DFT results

SnNi₂Se₃ (P-3m1); DFT-r2SCAN (remark: metallic, and in good metals electrons carry most of the heat); K/G: 1.86; longitudinal speed of sound: 3.94 km/s; sound velocity vT (shear mode): 2.21 km/s; average speed of sound: 2.46 km/s; Debye characteristic temperature: 273 K; minimum phonon thermal conductivity: 0.65 W m-1 K-1
RuCaF₆ (R-3); DFT-r2SCAN; K/G: 0.96; longitudinal speed of sound: 2.97 km/s; sound velocity vT (shear mode): 1.96 km/s; average speed of sound: 2.15 km/s; Debye characteristic temperature: 259 K; minimum phonon thermal conductivity: 0.63 W m-1 K-1